Computed values

Within rev-vdW-DF2, Ru(Me-amd)2(CO)2 adsorbed on Ru(0001) precovered with 5.0 H per nm² (1.59 nm² cell, Me-amd: N,N'-dimethylacetamidinate) (remark: this method missed its lab check on clean surfaces; the search may have missed a lower arrangement of the layer) is found to have an adsorption energy E_ads (negative = bound) of -4.52 eV and a change in E_ads with respect to the pristine surface (positive = less strongly bound) of 0.20 eV.
SiH3(NMe2) adsorbed on Co(0001), with a full layer of H in fcc hollows (molecularly adsorbed at 1.19 per nm²) was studied in r²SCAN+rVV10 (remark: not checked against measurements), where its adsorption energy (negative if bound) equals -0.54 eV.
Within r²SCAN+rVV10, ZrCl4 adsorbed on bare tetragonal SrTiO3(001) with TiO2 termination (molecularly adsorbed at 0.83 per nm²) (remark: not checked against measurements; the real surface's reconstruction is left out) is found to have an adsorption energy (negative if bound) of -5.40 eV.
Within r²SCAN+rVV10, pyridine adsorbed on bare monoclinic ZrO2(001) (molecularly adsorbed at 0.93 per nm²) (remark: the surface is metastable, as it has a lower form; a bond of the surface opens) is found to have an adsorption energy (negative if bound) of -2.00 eV.
Within rev-vdW-DF2, SiH2Cl2 adsorbed on Si-terminated Mo3Si(110) precovered with 7.4 Br per nm² (1.35 nm² cell) (remark: this method missed its lab check on clean surfaces) is found to have an adsorption energy E_ads (negative = bound) of -0.30 eV.
Al(N(CH3)2)3 adsorbed on Al-terminated RuAl(100) precovered with 22.3 Ru per nm² (1.61 nm² of surface per periodic cell) was studied in RPBE//rev-vdW-DF2 (remark: the same calculation in rev-vdW-DF2 missed its lab check on clean surfaces; the program warned about an electronic state; the search may have missed a lower arrangement of the layer), where its adsorption energy E_ads (negative = bound) equals -1.97 eV and its change in E_ads with respect to the pristine surface (positive = less strongly bound) equals -0.82 eV.
EtSH adsorbed on GaN(10-10), with one OH on each top Ga and one H on each top N (coverage 1.01 per nm², intact) was studied in RPBE-D3//r²SCAN+rVV10 (remark: not checked against measurements), where its adsorption energy (negative if bound) equals -0.47 eV.
Within rev-vdW-DF2//r²SCAN+rVV10, CO adsorbed on bare amorphous Al2O3 (coverage 0.90 per nm², intact) (remark: not checked against measurements; one small patch, and a learned potential made the glass) is found to have an adsorption energy (negative if bound) of -0.60 eV.
HCHO(ads) on Mo(110) precovered with cyclopentadienyl (Cp) groups at 2.3 per nm² (1.75 nm² of surface per periodic cell) was studied in optB88-vdW//rev-vdW-DF2 (remark: the same calculation in rev-vdW-DF2 missed its lab check on clean surfaces), where its adsorption energy E_ads (negative = bound) equals -2.32 eV.
Within r²SCAN+rVV10//rev-vdW-DF2, SiH3CH2CHCH2* on Co/Si-terminated CoSi2(110) (remark: the same calculation in rev-vdW-DF2 missed its lab check) is found to have an adsorption energy E_ads (negative = bound) of -1.53 eV and an energy of formation from CH4(g), SiH4(g) and H2(g) of 1.87 eV.
Within HSE06-D3//r²SCAN+rVV10, MoO2Cl2 on AlN(0001) covered by F at three-quarters of a monolayer, counted per top Al atom (molecularly adsorbed at 1.00 per nm²) (remark: not checked against measurements; the slab has an unscreened polarization field; a bond of the surface opens) is found to have an adsorption energy (negative if bound) of -3.20 eV.
Within RPBE//rev-vdW-DF2, MoO2Br2 on Si-terminated tetragonal MoSi2(112) with 5.6 preadsorbed I atoms per nm² (1.24 nm² of surface per periodic cell) (remark: the same calculation in rev-vdW-DF2 missed its lab check on clean surfaces; the surface itself rearranges; the layer rearranges into a higher form than its reference, and a lower one may exist; the search may have missed a lower arrangement of the layer) is found to have an adsorption energy E_ads (negative = bound) of 0.52 eV.
BCl3/α-cristobalite SiO2(101) with 4.9 OCH3 nm⁻² (molecularly adsorbed at 0.61 per nm²) was studied in ωB97M-V//r²SCAN+rVV10 (remark: not checked against measurements; distant slab atoms move, so it may depend on the cell's size; at best metastable, as a reacted form is lower in r2SCAN+rVV10), where its adsorption energy (negative if bound) equals -0.74 eV.
AlH2(iPr-amd) adsorbed on Al-terminated NiAl(100) (iPr-amd: N,N'-diisopropylacetamidinate) was studied in r²SCAN+rVV10//rev-vdW-DF2 (remark: the same calculation in rev-vdW-DF2 missed its lab check; some starts fell apart, so it may be short-lived), where its adsorption energy E_ads (negative = bound) equals -3.36 eV and its E_form using solid Al and CH4, NH3 and H2 gases as references equals 3.81 eV.
Within ωB97M-V//r²SCAN+rVV10, ZnEt2 adsorbed on Ge(110), with one H on each top Ge atom (molecularly adsorbed at 0.74 per nm²) (remark: not checked against measurements) is found to have an adsorption energy (negative if bound) of -0.51 eV.
aniline adsorbed on bare Si(111), with adatoms and rest atoms (2×2) (molecularly adsorbed at 0.65 per nm²) was studied in ωB97M-V//r²SCAN+rVV10 (remark: the same calculation in r2SCAN+rVV10 missed its lab check), where its adsorption energy (negative if bound) equals -1.51 eV.